formula	system	method	permanent dipole moment [D]	HOMO level [eV]	calculated E_gap (HOMO-LUMO) [eV]	ZPVE [kJ/mol]	S°(298 K) [J/(mol K)]	strongest IR band position (harmonic) [cm⁻¹]
gaseous Cr(thd)3	thd: 2,2,6,6-tetramethyl-3,5-heptanedionato	PBE0-D3(BJ)	0.10	-6.20	4.67	2231.8	1098	1629